DFT results

formula & system & functional & remark & isotropic part of the ³⁵Cl hyperfine interaction [MHz] & anisotropic HFCC b for ³⁵Cl (A∥ = a_iso + 2b) [MHz] \\
\hline
alpha-aluminum oxide & substitutional zinc impurity at the aluminum site next to a substitutional chlorine impurity at the oxygen site, charge +1, spin 1/2, about C1 symmetry, nucleus: Cl with 3 Al at 2.14 to 2.25 Å and 1 Zn at 2.41 Å, part of the defect, 2.7 Å from the atom with the most spin & PBEsol on HSE06 geometries & the isotropic part lacks core polarization; in a test radical the isotropic part was over 25% off the all-electron value & -0.32 & 2.41 \\